Simulation summary

Calculations on Ho2(BF4)3F3 (P63/mmc) with DFT-HSE06 yield a density of 2.62 g/cm³ and an energy above competing phases of 71 meV/atom.

With r2SCAN+rVV10, we obtain for tetragonal BaRhSi (No. 129) a density of 5.32 g/cm³ and a cohesive energy of 5.12 eV/atom.

With DFT-r2SCAN, we obtain for hexagonal LaPtSn (No. 187) a density of 10.03 g/cm³, a cohesive energy of 5.40 eV/atom and a states at Fermi level of 0.474 per eV per atom.

With DFT-r2SCAN, we obtain for trigonal CsCu₃OTe (No. 156) a density of 4.79 g/cm³, an energy above competing phases of 154 meV/atom and a cohesive energy of 3.44 eV/atom.

Calculations on Ba2MnTaO6 (I4/mmm) with DFT-PBE yield a density of 7.31 g/cm³ and a cohesive energy of 6.14 eV/atom.

With r2SCAN+rVV10, we obtain for K2BeF4 (Fd-3m) a density of 2.71 g/cm³, an energy above competing phases of 160 meV/atom and a cohesive energy of 4.52 eV/atom.

With r2SCAN+U, we obtain for CaCrO3 (Pnma) a density of 4.44 g/cm³ and an energy above competing phases of 47 meV/atom.

With r2SCAN+rVV10, we obtain for monoclinic sodium metathioantimonite a density of 3.67 g/cm³ and a cohesive energy of 3.33 eV/atom. In the lab, NaSbS2 (β, NaCl type, high-temperature modification, Fm-3m) shows a density of 3.6 g/cm³ (X-ray density).